First-principles data

formula & space group & functional & remark & E$_f$ [eV atom⁻¹] \\
\hline
hexagonal CuLa & P6$_3$/mmc, hexagonal & hybrid DFT (HSE06) & - & -0.12 \\
tetragonal W$_2$TaHfGe$_2$ & P4mm, tetragonal & DFT (r2SCAN) & - & -0.20 \\
orthorhombic Al$_5$NiWTa & Pmm2, orthorhombic & SCAN & doubtful: it includes the strain energy of another functional's geometry & -0.27 \\
tetragonal Rb$_2$TeCl$_4$Br$_2$ & I4/mmm, tetragonal & DFT (r2SCAN) & - & -1.43 \\
CH7P7O4 & Pc & rVV10 & - & -0.41 \\
orthorhombic CFN & Pmmn, orthorhombic & vdW-DF3-opt1 & - & -0.04 \\
monoclinic CoRu$_8$Nb$_2$Ta & Cm, monoclinic & SCAN & doubtful: it includes the strain energy of another functional's geometry & -0.11 \\
monoclinic IrMnO$_4$ & C2/m, monoclinic & MS-B86bl & doubtful: it includes the strain energy of another functional's geometry & -0.94 \\